Simulation summary

intermetallic Sc4Pd3Sn in #166 by r2SCAN → unscreened Drude plasma energy 4.22 eV, lowest of the three principal unscreened plasma energies 3.67 eV, ħω of the lowest plasmon 12.62 eV, −ε1/ε2 at 633 nm 0.17, solar absorptivity of the opaque material 44 %, light transmittance τv of a 10 nm layer 44 %
FeCu2Al7 in P4/mnc by r2SCAN → unscreened Drude plasma energy 3.17 eV, lowest of the three principal unscreened plasma energies 2.77 eV, ħω of the lowest plasmon 17.31 eV, solar absorptivity of the opaque material 39 %, light transmittance τv of a 10 nm layer 12 %, width of the hyperbolic frequency range 0.00 eV
lanthanum palladium germanide La2Pd5Ge2 in #123 by r2SCAN → unscreened Drude plasma energy 3.91 eV, lowest of the three principal unscreened plasma energies 3.61 eV, ħω of the lowest plasmon 12.59 eV, −ε1/ε2 at 633 nm 0.11, solar absorptivity of the opaque material 45 %, light transmittance τv of a 10 nm layer 27 %
Zr6C4P in Cmcm by r2SCAN → unscreened Drude plasma energy 2.57 eV, lowest of the three principal unscreened plasma energies 1.57 eV, ħω of the lowest plasmon 19.18 eV, solar absorptivity of the opaque material 51 %, light transmittance τv of a 10 nm layer 29 %, width of the hyperbolic frequency range 0.00 eV
intermetallic Sr2ScPt4Sn3 in #115 by r2SCAN → unscreened Drude plasma energy 3.44 eV, lowest of the three principal unscreened plasma energies 2.19 eV, ħω of the lowest plasmon 12.37 eV, −ε1/ε2 at 633 nm 0.37, solar absorptivity of the opaque material 43 %, light transmittance τv of a 10 nm layer 40 %
anti-ThCr2Si2-type Er2BiO2 by r2SCAN → unscreened Drude plasma energy 4.91 eV, lowest of the three principal unscreened plasma energies 0.28 eV, ħω of the lowest plasmon 2.37 eV, above-plasmon transparency window width 0.45 eV, −ε1/ε2 at 633 nm 0.15, solar absorptivity of the opaque material 45 %
intermetallic VNiZn2 in #99 by r2SCAN → unscreened Drude plasma energy 3.63 eV, lowest of the three principal unscreened plasma energies 3.39 eV, ħω of the lowest plasmon 14.34 eV, solar absorptivity of the opaque material 40 %, light transmittance τv of a 10 nm layer 16 %, width of the hyperbolic frequency range 0.00 eV
yttrium cobalt nickel boride Y2Co2NiB6 in #65 by r2SCAN → unscreened Drude plasma energy 3.21 eV, lowest of the three principal unscreened plasma energies 2.81 eV, ħω of the lowest plasmon 18.58 eV, −ε1/ε2 at 633 nm 0.17, solar absorptivity of the opaque material 43 %, light transmittance τv of a 10 nm layer 26 %
palladium indium selenide Pd2InSe3 in #164 by r2SCAN → unscreened Drude plasma energy 3.04 eV, lowest of the three principal unscreened plasma energies 2.59 eV, ħω of the lowest plasmon 16.94 eV, solar absorptivity of the opaque material 44 %, light transmittance τv of a 10 nm layer 23 %, width of the hyperbolic frequency range 0.00 eV
yttrium platinum aluminum germanide Y3PtAl3Ge2 in #189 by r2SCAN → unscreened Drude plasma energy 3.14 eV, lowest of the three principal unscreened plasma energies 2.76 eV, ħω of the lowest plasmon 15.27 eV, solar absorptivity of the opaque material 50 %, light transmittance τv of a 10 nm layer 21 %, width of the hyperbolic frequency range 0.04 eV
Ni9SnGe2 in P4/mmm by r2SCAN → unscreened Drude plasma energy 1.92 eV, lowest of the three principal unscreened plasma energies 1.78 eV, ħω of the lowest plasmon 17.63 eV, −ε1/ε2 at 633 nm 0.66, solar absorptivity of the opaque material 33 %, light transmittance τv of a 10 nm layer 22 %
intermetallic Na2Au2Zn in #71 by r2SCAN → unscreened Drude plasma energy 6.35 eV, lowest of the three principal unscreened plasma energies 4.65 eV, ħω of the lowest plasmon 7.57 eV, −ε1/ε2 at 633 nm 2.0, solar absorptivity of the opaque material 27 %, light transmittance τv of a 10 nm layer 50 %
scandium vanadium germanide ScV6Ge6 in #191 by r2SCAN → unscreened Drude plasma energy 2.36 eV, lowest of the three principal unscreened plasma energies 2.05 eV, ħω of the lowest plasmon 19.12 eV, solar absorptivity of the opaque material 45 %, light transmittance τv of a 10 nm layer 27 %, width of the hyperbolic frequency range 0.00 eV
scandium ruthenium silicide ScRuSi in #62 by r2SCAN → unscreened Drude plasma energy 3.21 eV, lowest of the three principal unscreened plasma energies 2.26 eV, ħω of the lowest plasmon 19.22 eV, solar absorptivity of the opaque material 48 %, light transmittance τv of a 10 nm layer 23 %, width of the hyperbolic frequency range 0.00 eV
lanthanum rhodium germanide La2RhGe3 in #69 by r2SCAN → unscreened Drude plasma energy 1.65 eV, ħω of the lowest plasmon 13.43 eV, solar absorptivity of the opaque material 50 %, light transmittance τv of a 10 nm layer 26 %, width of the hyperbolic frequency range 0.00 eV, average interband dielectric loss factor ε″ over the 800–2500 nm band 27
intermetallic LaPd2Bi in #59 by r2SCAN → unscreened Drude plasma energy 2.93 eV, lowest of the three principal unscreened plasma energies 1.98 eV, ħω of the lowest plasmon 11.62 eV, −ε1/ε2 at 633 nm 0.07, solar absorptivity of the opaque material 49 %, light transmittance τv of a 10 nm layer 37 %
scandium telluride Sc3Te in #123 by r2SCAN → unscreened Drude plasma energy 2.91 eV, lowest of the three principal unscreened plasma energies 2.50 eV, ħω of the lowest plasmon 15.62 eV, solar absorptivity of the opaque material 55 %, light transmittance τv of a 10 nm layer 40 %, width of the hyperbolic frequency range 0.00 eV
WNi4 in I4/m by r2SCAN → unscreened Drude plasma energy 3.29 eV, lowest of the three principal unscreened plasma energies 2.95 eV, ħω of the lowest plasmon 15.16 eV, solar absorptivity of the opaque material 38 %, light transmittance τv of a 10 nm layer 10 %, width of the hyperbolic frequency range 0.00 eV
intermetallic Ni2GaAl2 in #164 by r2SCAN → unscreened Drude plasma energy 5.45 eV, lowest of the three principal unscreened plasma energies 4.24 eV, ħω of the lowest plasmon 17.11 eV, solar absorptivity of the opaque material 46 %, light transmittance τv of a 10 nm layer 31 %, width of the hyperbolic frequency range 0.00 eV
intermetallic Sr2AgAu6Zn in #12 by r2SCAN → unscreened Drude plasma energy 4.16 eV, lowest of the three principal unscreened plasma energies 3.41 eV, −ε1/ε2 at 633 nm 0.40, solar absorptivity of the opaque material 38 %, light transmittance τv of a 10 nm layer 30 %, width of the hyperbolic frequency range 0.00 eV
Sc6Ni5Ge in Immm by r2SCAN → unscreened Drude plasma energy 4.60 eV, lowest of the three principal unscreened plasma energies 4.28 eV, ħω of the lowest plasmon 13.85 eV, solar absorptivity of the opaque material 44 %, light transmittance τv of a 10 nm layer 43 %, width of the hyperbolic frequency range 0.00 eV
Y2Zn6Ge3 in P-62m by r2SCAN → unscreened Drude plasma energy 2.23 eV, lowest of the three principal unscreened plasma energies 2.04 eV, ħω of the lowest plasmon 14.79 eV, solar absorptivity of the opaque material 43 %, light transmittance τv of a 10 nm layer 10 %, width of the hyperbolic frequency range 0.00 eV
barium rhodium platinum germanide Ba2RhPt3Ge4 in #115 by r2SCAN → unscreened Drude plasma energy 4.10 eV, lowest of the three principal unscreened plasma energies 2.33 eV, ħω of the lowest plasmon 12.48 eV, −ε1/ε2 at 633 nm 0.59, solar absorptivity of the opaque material 41 %, light transmittance τv of a 10 nm layer 38 %
intermetallic CaPdAl11 in #12 by r2SCAN → unscreened Drude plasma energy 6.28 eV, lowest of the three principal unscreened plasma energies 5.00 eV, ħω of the lowest plasmon 15.20 eV, −ε1/ε2 at 633 nm 0.85, solar absorptivity of the opaque material 20 %, light transmittance τv of a 10 nm layer 11 %
PuTe (plutonium monotelluride) in #225 by r2SCAN+rVV10 → unscreened Drude plasma energy 2.02 eV, ħω of the lowest plasmon 11.43 eV, solar absorptivity of the opaque material 61 %, light transmittance τv of a 10 nm layer 63 %, average interband dielectric loss factor ε″ over the 800–2500 nm band 20
intermetallic Sc11Cu4Al9 in #65 by r2SCAN → unscreened Drude plasma energy 2.75 eV, lowest of the three principal unscreened plasma energies 1.77 eV, ħω of the lowest plasmon 14.16 eV, −ε1/ε2 at 633 nm 0.01, solar absorptivity of the opaque material 43 %, light transmittance τv of a 10 nm layer 22 %
silver gold fluoride Ag2AuF in #123 by r2SCAN → unscreened Drude plasma energy 5.52 eV, lowest of the three principal unscreened plasma energies 2.86 eV, interband threshold energy Eib 0.61 eV, solar absorptivity of the opaque material 40 %, light transmittance τv of a 10 nm layer 55 %, width of the hyperbolic frequency range 1.30 eV
scandium tantalum boride ScTa4B6 in #65 by r2SCAN → unscreened Drude plasma energy 3.86 eV, lowest of the three principal unscreened plasma energies 2.97 eV, ħω of the lowest plasmon 22.48 eV, solar absorptivity of the opaque material 45 %, light transmittance τv of a 10 nm layer 26 %, width of the hyperbolic frequency range 0.00 eV
intermetallic RuPtAl2 in #123 by r2SCAN → unscreened Drude plasma energy 4.98 eV, lowest of the three principal unscreened plasma energies 4.85 eV, solar absorptivity of the opaque material 49 %, light transmittance τv of a 10 nm layer 27 %, average interband dielectric loss factor ε″ over the 800–2500 nm band 15
RbNaTl4 in P6/mmm by r2SCAN → unscreened Drude plasma energy 3.60 eV, lowest of the three principal unscreened plasma energies 2.00 eV, ħω of the lowest plasmon 9.11 eV, −ε1/ε2 at 633 nm 0.44, solar absorptivity of the opaque material 41 %, light transmittance τv of a 10 nm layer 29 %
RhZn7 in Fm-3m by r2SCAN → unscreened Drude plasma energy 6.62 eV, ħω of the lowest plasmon 13.44 eV, −ε1/ε2 at 633 nm 0.19, solar absorptivity of the opaque material 33 %, light transmittance τv of a 10 nm layer 19 %, average interband dielectric loss factor ε″ over the 800–2500 nm band 29
NiRuAs in F-43m by r2SCAN → unscreened Drude plasma energy 5.68 eV, ħω of the lowest plasmon 21.16 eV, −ε1/ε2 at 633 nm 0.25, solar absorptivity of the opaque material 41 %, light transmittance τv of a 10 nm layer 31 %, average interband dielectric loss factor ε″ over the 800–2500 nm band 28